Calculated properties

compound & space group & functional & result \\
\hline
Tb$_{3}$Cu$_{4}$Ge$_{4}$ & Immm, #71 & DFT-r2SCAN & reflectance (450 nm) 47 %; reflectance (550 nm) 43 %; reflectance (633 nm) 48 %; reflectance (650 nm) 49 % \\
EuYbSn & P6$_{3}$/mmc, #194 & DFT-r2SCAN & electrons per atom (filled shells, Eu 5d) 1.5; band centre from the Fermi level (filled shells, Eu 5d) -1.99 eV; electrons per atom (filled shells, Eu 4f) 6.9; band centre from the Fermi level (filled shells, Eu 4f) -0.46 eV; electrons per atom (filled shells, Yb 5d) 1.6; band centre from the Fermi level (filled shells, Yb 5d) -2.47 eV \\
Ba$_{2}$Ag$_{2}$F$_{7}$ & C2/m, #12 & DFT-r2SCAN & gap slope with pressure -20.6 meV/GPa; theoretical gap slope with log volume 0.79 eV; theoretical least direct gap slope with log volume 0.84 eV; log moment slope with log volume 0.12; hydrostatic bulk modulus 38.5 GPa \\
RbPuCl$_{5}$ & C2/c, #15 & r2SCAN+U & nearest neighbours (Pu–Cl) 2.54 Å; nearest neighbours (Rb–Cl) 3.30 Å \\
NaV(AsO$_{4}$)(CO$_{3}$) & P2$_{1}$, #4 & r2SCAN+U & energy above hull 80 meV/atom; density 2.97 g/cm³ \\
C$_{14}$H$_{32}$N$_{6}$ & P$\bar{1}$, #2 & r2SCAN+rVV10 & elastic constant (C11) 28.2 GPa; elastic constant (C12) 10.4 GPa; elastic constant (C13) 9.1 GPa; elastic constant (C22) 23.2 GPa; elastic constant (C23) 10.1 GPa; elastic constant (C33) 27.6 GPa \\
CaZnTi$_{2}$O$_{6}$ & C2/c, #15 & DFT-r2SCAN & volume 13.7 Å³ per atom \\
YHf3Rh4 & R-3m & DFT-r2SCAN & resistivity times mean free path along worst axis 23.5 ×10⁻¹⁶ Ω m² \\
MgHfAu$_{6}$ & C2/m, #12 & DFT-r2SCAN & resistivity times mean free path along worst axis 23.3 ×10⁻¹⁶ Ω m² \\
SrCaPd$_{2}$ & P4/mmm, #123 & DFT-r2SCAN & electrons per atom (filled shells, Pd 4d) 9.7; band centre from the Fermi level (filled shells, Pd 4d) -2.44 eV \\
La$_{3}$HfN$_{4}$ & Cmmm, #65 & DFT-r2SCAN & nearest neighbours (Hf–N) 2.26 Å; nearest neighbours (La–N) 2.55 Å \\
In$_{3}$GaBi & P2$_{1}$/m, #11 & r2SCAN+rVV10 & mean Bader charge (In) 0.16 e; mean Bader charge (Ga) -0.18 e; mean Bader charge (Bi) -0.30 e \\